Simulation summary

## ZrAlCN [#123], -1.5% biaxial strain in the (001) plane
PBEsol results
a-axis lattice constant: 3.077 angstrom
c-axis lattice parameter: 4.577 angstrom
crystal density: 5.526 g/cm^3
mean NN distance: 2.176 angstrom
shortest Al–neighbor distance in the first coordination shell: 2.176 angstrom
maximum first-shell bond length around aluminum: 2.289 angstrom

## Sn2Ni3Sb2 [#12], +1% biaxial strain in the (001) plane
PBE results
a-axis lattice constant: 12.46 angstrom
lattice parameter b: 4.136 angstrom
c-axis lattice parameter: 5.259 angstrom
crystal density: 8.253 g/cm^3
mean NN distance: 2.610 angstrom
shortest Sn–neighbor distance in the first coordination shell: 2.656 angstrom

## SrP2V2O8 [#148]
PBE+U results
a-axis lattice constant: 4.904 angstrom
c-axis lattice parameter: 22.88 angstrom

## FeCaF4 [#140], -2.4% biaxial strain in the (001) plane
PBEsol results
a-axis lattice constant: 5.207 angstrom
c-axis lattice parameter: 10.78 angstrom
crystal density: 3.906 g/cm^3
mean NN distance: 2.051 angstrom
shortest Fe–neighbor distance in the first coordination shell: 2.000 angstrom
maximum first-shell bond length around iron: 2.000 angstrom